According to r2SCAN meta-GGA, MnSb$_3$ [Im-3, cubic] has a modulus of elasticity in shear of 29 GPa and a modulus of elasticity of 70 GPa.
According to r2SCAN meta-GGA, CuSn$_2$Sb$_3$(11-1) [Cc, monoclinic] (remark: on the Sb side of (11−1), O next to Sn, H to Sb) has a r2SCAN H$_2$O* dissociation barrier of 0.81 eV, a r2SCAN H$_2$O(g) dissociative chemisorption barrier of 0.22 eV, a DFT-r2SCAN energy of side-by-side H$_2$O dissociation products of -0.25 eV and a H$_2$O dissociation TS energy (r2SCAN) of 0.222 eV.
According to r2SCAN meta-GGA, BaIr [R-3m, rhombohedral] has a formation energy from the elements of -0.31 eV atom⁻¹.
At the r2SCAN+rVV10 level, CdInAlTe4 [I-4] shows a formation energy from the elements of -0.52 eV atom⁻¹.
According to r2SCAN+U, BaCd$_2$V$_2$O$_8$ [P-3, trigonal] has a formation energy from the elements of -2.29 eV atom⁻¹.
According to r2SCAN meta-GGA, the (100) surface of RbCu2I3 [Pnma] has a surface energy σ of 0.09 J/m^2.
According to r2SCAN meta-GGA, MgCd4Te5 [I-4m2] has an electronic dielectric permittivity ε$_{el}$ (r2SCAN meta-GGA) of 6.86.
At the DFT (PBEsol) level, Ti$_3$B$_4$ [Immm, orthorhombic] shows a computed E$_{gap}$ of 0.00 eV.